First-principles data

Q: What does r2SCAN on r2SCAN+rVV10 geometries give for an isolated slab with 6 metal-atom layers built from bulk ferroelectric Pca21 HfO2 in the (100) orientation (polar axis [001], bare (1×2) slab, 2 Al on Hf sites and 1 oxygen vacancy per 51 Å², dopants in the 2nd cation layer) (remark: not checked against measurements; the doped film is only metastable)?
A: The solution energy (taking up corundum and giving off monoclinic HfO2) is 0.736 eV per Al and the change on doping in the vacuum-level step (face near the dopants minus far face) is -0.08 eV.

Q: What does r2SCAN on r2SCAN+rVV10 geometries give for an M-phase (P21/c) ZrO2 (-111) film with 6 layers of metal ions and vacuum on both sides (unpassivated, 44 Å² cell containing 2 Al_Zr and 1 oxygen vacancy, dopants in the second cation layer from the surface) (remark: not checked against measurements)?
A: The solution energy (taking up corundum and giving off monoclinic ZrO2) is 1.086 eV per Al and the change on doping in the vacuum-level step (face near the dopants minus far face) is -0.21 eV.